S substituting for Cl in Cs2NaFeCl6 [I4/mmm] (1 in 18) was studied in DFT-r2SCAN, where its ΔE_sub equals 2.7 eV.
Within DFT (LDA), Ga on the In site in Y6FeIn2 [P-62m] (1 in 6) (remark: doubtful: it includes the strain energy of another functional's geometry) is found to have a ΔE_sub of -0.1 eV.